Calculated properties

GGA-PBE gives CdZn3S2Se2 (space group P3m1, trigonal) ([1-100] axis strained uniaxially by +1.2%) a volume of 23.3 Å³ per atom.